Simulation summary

r²SCAN run on Zr2HfTaC2N2 (C2/m, #12) finished: density of states within about 0.4 eV of the Fermi energy = 0.282 states/eV per atom
vdW-DF2 run on BaLuCuS2Se (Cmcm, #63) (remark: doubtful: it includes the strain energy of another functional's geometry) finished: formation energy per atom = -1.72 eV per atom